First-principles data

V_O–H complex near the o-Hf0.5Zr0.5O2(100)/a-SiO2 interface, in orthorhombic Hf0.5Zr0.5O2, 1.8 Å from interface 1 by HISS (remark: one site in one model; the same calculation in HSE06 missed its lab check) → (+1/-1) charge transition level above the VBM of orthorhombic Hf0.5Zr0.5O2 5.49 eV